Simulation summary

## PdAu4Cu3Sn4 (C2/m), at 1.5 GPa
PET-OMat-S (machine-learned potential) results
volume per atom: 18.6 A^3/atom

## SnOS (P213)
PBE results
remark: doubtful
longitudinal sound speed in the polycrystalline material: 4.359 km/s
transverse elastic wave velocity in the polycrystal: 1.456 km/s
elastic Debye temperature θD: 192.7 K

## lead gold selenide (PbAu2Se4) (I4_1/a)
LDA results
ρ: 9.296 g/cm³
mean nearest-neighbor separation: 2.543 angstrom
lattice parameter a: 7.182 angstrom
c-axis length: 12.70 angstrom
mean bond length between the Pb site and its 8 nearest neighbours: 3.067 angstrom

## rock-salt MgSe (Fm-3m)
GW (G0W0 from PBE) results
calculated min. direct gap: 3.684 eV
measured: MgSe (zinc blende, F-43m): band gap = 4.05 eV (300 K)

## HfTiGe2 (R-3m)
PBEsol results
volume per atom: 18.1 A^3/atom

## chromium molybdenum nitride (CrMoN2) (Pmm2), biaxially strained by -0.5% in the (001) plane
SevenNet-0 (machine-learned potential) results
volume per atom: 9.4 A^3/atom

## cadmium zinc fluoride (Cd3ZnF8), nanosheet
RPBE results
calculated band gap: 3.90 eV

## rhombohedral perovskite CsGeBr3, [0001]–[11-20] shear strain: +1.5%
LDA results
direction-averaged hole mass mh (harmonic mean): 0.062 m₀